Simulation summary

Calculations on the reaction CN* → C* + N* on Si-terminated CoSi2(111) precovered with 16.1 Si per nm² (slab area 1.12 × 10⁻¹⁴ cm² per cell) with optB88-vdW//rev-vdW-DF2 (remark: not checked against measurements; the surface itself rearranges; the products may have a lower form, or attract) yield a reaction energy at infinite separation of the adsorbed species of 1.20 eV.

With r2SCAN with semicore states, we obtain for an O atom (bonded to 3 In at 2.08 to 2.26 Å) in low-density amorphous InGaZnO$_4$ (5.24 g/cm³) (non-defective cell, melt-quench realization 5) (remark: such values missed their lab check; a learned potential made the glass) a NQCC C_Q for ¹⁷O of -2.18 MHz.

Calculations on solid Mn(CO)5I (molecular crystal, space group Cmcm, 2 formula units per primitive cell) with rev-vdW-DF2 (remark: this method missed its lab check on differences between like compounds; melting and decomposition are ignored; this method overstates metal-organics' vapor pressures, on average over tenfold; this functional's sublimation energies depend on the pseudopotentials) yield a common logarithm of the equilibrium vapor pressure in Pa at -50 °C of -0.4, a common logarithm of the equilibrium vapor pressure in Pa at 0 °C of 2.5, a common logarithm of the equilibrium vapor pressure in Pa at 25 °C of 3.6, a common logarithm of the equilibrium vapor pressure in Pa at 50 °C of 4.5 and a subl. temp. (VP = 1 mmHg) of 265 K.

With r2SCAN+rVV10, we obtain for EtSH adsorbed on fluorinated monoclinic ZrO2(-111), with 18.0 F per nm² (undissociated, 0.75 molecules/nm²) (remark: the surface is metastable, as it has a lower form; a bond of the surface opens) an E$_{def}$,surf of 0.43 eV, an adsorbate distortion energy of 0.02 eV, an interaction term of the adsorption energy, with adsorbate and surface in their deformed geometries of -1.38 eV and an E$_c$^nl contribution to E$_{ads}$ of -0.31 eV.

Calculations on Na on Ca's site in CaF2 (Fm-3m) (in its lowest form at each charge) with r²SCAN (remark: the supercell may bias an open shell's anisotropy; not checked against measurements) yield a lowest principal elastic dipole moment at charge 0 (positive sign: defect expands the lattice) of -1.8 eV, an intermediate eigenvalue of the elastic dipole tensor in charge state 0 (positive for lattice expansion) of 2.9 eV and a largest principal value of the elastic dipole tensor in charge state 0 (positive for lattice expansion) of 3.3 eV.

With rev-vdW-DF2, we obtain for the band of the antisymmetric N-H stretch of NH2 bonded to Hf and Si (mixed with the N-H stretch of weakly hydrogen-bonded NH bonded to two Si; one mode per cell) at the reacting site after the step N-H* + Hf(NMe2)4 → N-Hf(NMe2)3* + HNMe2 on β-Si$_3$N$_4$(0001) with NH$_2$ and NH coverages of 6.0 and 6.0 nm⁻² (computational cell 1.5 nm² in area) (remark: such values missed their lab check in r2SCAN+rVV10; the product may have lower forms) a harmonic frequency of 3419 cm^-1.

Calculations on a cluster of 6 Ru atoms on the bare (010) surface of α-MoO$_3$ (lowest-energy geometry found, no chemical reaction with the support) with rev-vdW-DF2 (remark: the same calculation in r2SCAN+rVV10 missed its lab check) yield an average adatom–adatom binding energy per atom of the cluster, isolated-adatom reference (positive = attractive) of 0.95 eV, a formation energy per atom relative to the bulk metal of 2.02 eV, a binding energy per atom relative to free atoms (positive = bound) of 5.14 eV, an E$_{frag}$ (4 + 2 atoms, fragments adsorbed) of 0.53 eV and an E$_{frag}$ (3 + 3 atoms, fragments adsorbed) of 1.05 eV.

Calculations on Ni/Si-terminated NiSi(111) with one Ni atom 1.7 Å below the surface replaced by Sn (off-site relaxation of Sn, indices for a cell with b < a < c) with rev-vdW-DF2 (remark: this method missed its lab check on pure metals; metastable, as the impurity lies over 1 eV lower away from the site; reference state: metastable, as a structure with a displaced host atom lies over 1 eV lower) yield a segregation energy relative to the equivalent site 4.0 Å below the surface (negative if this site is favored) of -1.20 eV.

With LDA, we obtain for SrTiO$_3$ (perovskite, 4 f.u. cell, 3 Ba in place of Sr) (lowest arrangement found, (001) film at 0% biaxial strain, space group Pm, pseudocubic axes a ≤ b, single domain at 0 K and fixed strain) (remark: the same calculation in r2SCAN+rVV10 missed its lab check; functionals disagree over twofold along one direction; for one orientation of the dopants; the cell is polar, so this may be a frozen ferroelectric's response; omits the quantum motion that keeps real SrTiO3 non-polar) a smallest principal value of the zero-frequency dielectric tensor of 83.5, an intermediate principal static relative permittivity of 172 and a maximum static dielectric eigenvalue ε$_{max}$ of 184.

With r²SCAN, we obtain for an O atom (bonded to 2 In and 1 Ga; to 3 In and 1 Ga without the defect; 3.34 Å from the defect) at interstitial H (charge -1; as a hydroxyl; nearest metals Zn at 2.4 Å, In at 2.7 Å, In at 2.8 Å, Ga at 2.8 Å and Ga at 3.0 Å) in amorphous In-Ga-Zn-O (In:Ga:Zn = 1:3:2) (remark: not checked against measurements; a learned potential made the glass; it may ionize in a larger cell; metals trap two of the electrons, and in HSE06 such forms are almost never as stable as charge +1; without the cell's charged background, about 0.2 eV higher per unit of positive charge; with the core hole its sign may differ) an initial-state contribution to the O 1s binding energy shift from the average over O atoms in the defect-free film of -0.32 eV and an initial-state O 1s core-level binding energy shift relative to the same atom in the defect-free structure of -0.36 eV.

Calculations on the band of the antisymmetric Si-H stretch of SiH3 bonded to Si (one mode per cell) at the reacting site after the step Si2H6(g) → Si2H5* + H* (at two bonded surface atoms (bare Ge and bare Ge)) on otherwise hydrogen-covered silicon (110) face (computational cell 1.3 nm² in area) with rev-vdW-DF2 (remark: the product may have lower forms) yield a harmonic frequency of 2156 cm^-1.

Calculations on the reaction EtSH → SEt* + H* (by S-H scission, opening one of the surface's Si-O bonds; EtSH = ethanethiol) on methylated amorphous SiO2 (a model of SiOCH), with 2.8 Si-CH3 and 1.4 OH per nm² (1.45 nm² cell) with HSE06-D3(BJ)//r2SCAN+rVV10 (remark: not checked against measurements; one patch of a glass that a learned potential made; the slab may have a lower form) yield a reaction energy with the products still adsorbed, referenced to the separated reactants of -0.45 eV.

With ωB97X-D3(BJ), we obtain for gaseous MoO2MeCl⁺ (doublet, rearranged, cation of: chloro(methyl)dioxomolybdenum) a Hirshfeld spin on Cl of 0.03.

With r2SCAN with HSE06 band edges, we obtain for interstitial Mo in beta-Ga2O3 (C2/m) (remark: a lower state may be missing; less sure for a partly filled d or f shell; an unsure finite-size correction; the host's gap may be too narrow) a transition level ε(+6/+5) measured from the VBM of 0.99 eV, a transition level ε(+6/+5) measured down from the CBM of 3.21 eV, a transition level ε(+5/+4) measured from the VBM of 1.43 eV and a transition level ε(+5/+4) measured down from the CBM of 2.76 eV.

With r2SCAN ΔSCF, we obtain for the O atom (of those within 4 Å) whose 1s level changes most at an O vacancy holding two H (charge 0) in amorphous In-Ga-Zn-O (In:Ga:Zn = 3:1:2) (remark: not checked against measurements; a learned potential made the glass; some sites include a lasting rearrangement of the glass) an average O 1s chemical shift from the mean oxygen binding energy in the defect-free film (5 sites) of -0.30 eV, an O 1s chemical shift with respect to the average O 1s binding energy in the defect-free film, lowest of 5 sites of -0.64 eV, an O 1s core-level shift (CLS) from the mean O 1s BE of the defect-free film, maximum across 5 sites of 0.18 eV and a 1σ scatter in ΔE$_B$(O 1s) over 5 sites of 0.32 eV.

Calculations on gaseous SiH2ClI (name: chloroiodosilane) with ωB97X-D3(BJ) yield a zero-point vibrational energy of 0.544 eV, a smallest harmonic wavenumber of 137 cm^-1 and a maximum harmonic wavenumber ν̃_max of 2308 cm^-1.

With transition-state theory on ωB97M-V//r2SCAN+rVV10, we obtain for the reaction O-H* + SiMe3(OMe) → O-SiMe3* + MeOH (SiMe3(OMe) = methoxytrimethylsilane) on a-HfO$_2$ with a surface OH coverage of 6.7 per nm² (at a gas pressure of 10 Pa, in a 1.19 nm² simulation cell) (remark: r2SCAN+rVV10 missed its lab check on sticking probabilities; one patch of a glass that a learned potential made) a log₁₀ of the net reaction rate per surface site (s⁻¹) at 150 °C, side reactions ignored of -1.6, a log₁₀ of the net reaction rate per surface site (s⁻¹) at 250 °C, side reactions ignored of -1.0, a log₁₀ of the net reaction rate per surface site (s⁻¹) at 350 °C, side reactions ignored of -1.3 and a log₁₀ of the net reaction rate per surface site (s⁻¹) at 450 °C, side reactions ignored of -1.5.

With ωB97X-D3(BJ), we obtain for the product adduct in the gas-phase ligand-exchange reaction of AlH(CH$_3$)$_2$ with SiH$_2$Cl$_2$ to give AlH(CH$_3$)Cl and SiH$_2$ClCH$_3$ (in the singlet electronic state) a distance between the Al and C atoms whose bond is broken in the reaction of 3.76 Å, a Mayer bond index of the Al-C bond that the reaction cleaves of 0.00, a distance between the Si and Cl atoms whose bond is broken in the reaction of 3.53 Å, a Mayer bond index of the Si-Cl bond that the reaction cleaves of 0.04, a separation of the aluminum and chlorine atoms between which the reaction forms a bond of 2.14 Å and a MBO(Al–Cl) for the bond formed during the reaction of 1.03.

Calculations on Si$_2$H$_6$(ads) on clean Rh(111) (coverage 1.01 per nm², reacted: split into Si2H2 (on Rh) and 4 × H (on Rh), 4 Si-H bonds opened) with r2SCAN+rVV10 (remark: some Bader basins are ill defined) yield a net Bader charge on the adsorbate's original atoms of 1.50 e.

With ωB97M-V/SMD//B3LYP-D4, we obtain for aqueous germanium–germanium bond oxidation in the GeF$_3$–GeH$_3$ cluster model of Ge with peracetic acid as the oxidant (3 additional explicit water molecules, 1 M etchant, stepwise oxidation, alternative to the lowest pathway found) (remark: this method missed its lab check; ωB97M-V's barriers for Ge and SiGe are far above those from measured etch rates) a Gibbs energy of activation at 25 °C taken as the largest increase from the reactants or any preceding minimum of 82.4 kJ mol⁻¹.

With transition-state theory on CCSD(T)//PBE0-D3(BJ), we obtain for the gas-phase reaction AlEt2Cl + H2O → AlEtCl(OH) + C2H6 (remark: not checked against measurements; the reactants first form a complex; the barrier from the reactants' complex may be much higher) a lg(k′/s⁻¹) at 200 °C and 100 Pa coreactant partial pressure, pseudo-first-order of 3.1, a lg(k′/s⁻¹) at 300 °C and 100 Pa coreactant partial pressure, pseudo-first-order of 3.0 and a lg(k′/s⁻¹) at 400 °C and 100 Pa coreactant partial pressure, pseudo-first-order of 2.9.

With r²SCAN, we obtain for an In atom (bonded to 6 O; 2.49 Å from the defect) at interstitial H (charge -1; as a hydroxyl; nearest metals Zn at 2.3 Å, Zn at 2.4 Å, Zn at 2.5 Å, In at 2.5 Å and Zn at 2.7 Å) in amorphous In-Ga-Zn-O (In:Ga:Zn = 2:1:3) (remark: such values missed their lab check, which had only other elements; a learned potential made the glass; it may ionize in a larger cell; metals trap two of the electrons, and in HSE06 such forms are almost never as stable as charge +1; includes a lasting rearrangement of the glass) a C_Q(¹¹⁵In) of -154 MHz and an asymmetry parameter of the nuclear quadrupole interaction of 0.34.

With transition-state theory on optB88-vdW//r2SCAN+rVV10 (no better than guessing on published processes), we obtain for the initial uptake of HfCl4 after the inhibitor 3-hexyne (100 Pa; a full layer wherever it stays) on bare Cu(111) versus amorphous Al2O3 with 7.2 OH per nm² (precursor at 10 Pa) (remark: r2SCAN+rVV10 missed its lab check on sticking probabilities; first steps on ideal surfaces, not a film's selectivity; one patch of a glass that a learned potential made; the limits are for a further step that takes 1 s or no time; the slab has a lower form; this approach missed its lab check on selectivity; uptake on Al2O3 may be too high; uptake on Cu(111) is rough) a lower bound on log10 of the ratio of uptake rates, Cu(111) to Al$_2$O$_3$, at 150 °C of -8.1, a lower bound on log10 of the ratio of uptake rates, Cu(111) to Al$_2$O$_3$, at 250 °C of -9.6, a lower bound on log10 of the ratio of uptake rates, Cu(111) to Al$_2$O$_3$, at 350 °C of -10.6, an upper bound for the uptake rate on Cu(111) relative to that on Al$_2$O$_3$, as log10, at 150 °C of 0.0, an upper bound for the uptake rate on Cu(111) relative to that on Al$_2$O$_3$, as log10, at 250 °C of 0.0 and an upper bound for the uptake rate on Cu(111) relative to that on Al$_2$O$_3$, as log10, at 350 °C of 0.0.

With RPBE//r2SCAN+rVV10, we obtain for the reaction C6H6 → C6H5* + H* (by C-H scission) on bare Ru(0001) surface (1.01 nm² of surface per supercell) (remark: r2SCAN+rVV10 missed its lab check on barriers) an activation barrier from the adsorbed state of 0.90 eV and an apparent barrier (transition state vs. separated reactants) of 0.32 eV.